DFT results

InGaZnO4 in P2/m, Al on Ga's site next to interstitial O, with its cations ordered, net spin 1 μB at charge -1 and 0 μB at charge -2, in a metastable form at charge -2
functional: HSE06 hybrid DFT
remark: one charge is never the lowest (negative U); the pair isn't bound at some charges
configuration coordinate displacement ΔQ for the -1/-2 transition: 6.03 amu^½ Å
largest atomic displacement between the -1 and -2 charge states: 0.71 Å

GaAs (F-43m) with Ca on 3.12% of the Ga sites (6.9×10²⁰ cm⁻³), periodic array of neutral dopants, at the undoped r2SCAN lattice, no spin-orbit coupling
functional: LAK on r²SCAN geometries
remark: the same calculation in HSE06 missed its lab check
calculated doping-induced band gap change between the host-like band edges: -0.036 eV

aqueous [La(C6H6O7)(H2O)7]⁺, capped square antiprismatic, singlet, ligand bound by 2 carboxyl O, protonated at alcohol O and carboxyl O; ligand, in any protonation state: citrate
functional: ωB97M-V/SMD//B3LYP-D4 with no outer waters
HOMO energy: -9.863 eV
lowest unoccupied molecular orbital (LUMO) energy (state may be diffuse): 0.329 eV
ΔE_solv (continuum model): -598.0 kJ/mol
dipole moment (origin at the center of mass): 31.64 D

Si(001)/SiO2/ZrO2 stack, interstitial H (charge +1; 7.8 Å into the Si from the Si/SiO2 interface at the channel's lower face; nearest its centre are H at 0.0 Å, Si at 1.6 Å and Si at 1.6 Å) in a stack
functional: PBEsol on HSE06 geometries
remark: atoms' shifts narrowly missed their lab check; one small model of the interface
mean defect-induced chemical shift of the silicon 2p binding energy (initial state, 2 atoms at 1.6 Å from the defect centre): 0.83 eV
mean defect-induced chemical shift of the silicon 2p binding energy (initial state, 3 atoms at 3.0 Å from the defect centre): 0.30 eV
mean defect-induced chemical shift of the silicon 2p binding energy (initial state, 3 atoms at 3.1 Å from the defect centre): 0.31 eV
defect-induced initial-state Si 2p CLS of a single atom at 3.8 Å from the centre of the defect: 0.26 eV
mean defect-induced chemical shift of the silicon 2p binding energy (initial state, 3 atoms at 3.9 Å from the defect centre): 0.24 eV
mean defect-induced chemical shift of the silicon 2p binding energy (initial state, 3 atoms at 4.0 Å from the defect centre): 0.25 eV

luzonite AlAs4Ga3, sodium interstitial defect (Na_{i}), ordered alloy, elemental reference states for all atomic chemical potentials
functional: rev-vdW-DF2 with HSE06 band edges
remark: a lower state may be missing; not checked against measurements
formation energy for E_F in the middle of the band gap: 0.84 eV
energetically most favorable charge state, Fermi level halfway between VBM and CBM: 1 e

cyclo-CH2CH2CHCHCH adsorption structure on Ti5Si3(0001) with Si/Ti surface termination
functional: optB88-vdW//rev-vdW-DF2
remark: the same calculation in rev-vdW-DF2 missed its lab check; the program warned about an electronic state
E_form using CH4 gas and H2 gas as references: 3.41 eV

clean AlN(000-1)-2×2 with Al adatoms, reaction CBr4(g) → CBr3* + Br* (dissociative adsorption; CBr3 goes to the Al adatom and Br to the N rest atom) at an adatom and the nearest rest atom (bare Al and bare N), 1.00 nm² cell
functional: rev-vdW-DF2//r²SCAN+rVV10
remark: not checked against measurements
overall reaction energy, from the separated reactants to the product: -2.42 eV

dimer-reconstructed Si0.5Ge0.5(100) bearing OH on Si and H on Ge in all dimers, in an alternating left-right pattern along the row, Xe atom (no bond to the surface) of reacted XeF2 (split into Xe (with no bond to the surface), F (on Ge) and F (on Si)), θ = 0.82 nm⁻²
functional: r²SCAN ΔSCF on r²SCAN+rVV10 geometries
remark: its lab check passed, but had no case like this; one random arrangement of the alloy; other products may be lower
binding energy E_b of the xenon 3d5/2 level with respect to the vacuum level of the surface without adsorbates (calibrated to one measured line): 675.35 eV